First-principles data

[HSE06 on r²SCAN geometries] amorphous InGaZnO4, In atom (bonded to 5 O; 3.31 Å from the defect) at an O vacancy (charge 0; the missing O was bonded to 1 In, 1 Ga and 2 Zn; nearest metals Ga at 1.7 Å, Zn at 1.8 Å, Zn at 2.3 Å, In at 2.4 Å and Zn at 3.2 Å) (remark: such values missed their lab check, which had only other elements; a learned potential made the glass): C_Q (e²qQ/h) of ¹¹⁵In = 296 MHz